DFT results

## YZrO₂N (space group Pna2₁)
r2SCAN results
total magnetic moment per atom: 0.0 μB per atom

## CaLaMgTaO₆ (space group P1̄)
r2SCAN results
total magnetic moment per atom: 0.0 μB per atom

## Sc₇Si₃ (space group Pnma)
r2SCAN results
remark: the magnetic order is undecided
total magnetic moment per atom: 0.1 μB per atom

## Re(NH3)2O(OH)2·2H2O (space group P21/c)
r2SCAN+rVV10 results
total magnetic moment per atom: 0.0 μB per atom

## Co₂Be (space group I4/mmm)
r2SCAN results
total magnetic moment per atom: 0.0 μB per atom

## BiAs (space group C2/m)
r2SCAN+rVV10 results
total magnetic moment per atom: 0.0 μB per atom

## MnRuCu₃As (space group Cmcm)
r2SCAN results
total magnetic moment per atom: 0.0 μB per atom

## SiCl4 (space group Pbcn)
r2SCAN results
total magnetic moment per atom: 0.0 μB per atom